{"compound": "cubic molybdenum (Mo)", "space_group": "Im-3m, No. 229", "system": "freestanding 1.78 nm thick membrane with (110) surface orientation, made, slab of 8 atomic layers, ordered H adlayer (7.1 atoms/nm²) on the top surface", "method": "DFT (r2SCAN)", "optimized spacing between layers 1 and 2, counted from the top surface [Å]": 2.165, "optimized spacing between layers 2 and 3, counted from the top surface [Å]": 2.241, "optimized spacing between layers 3 and 4, counted from the top surface [Å]": 2.233}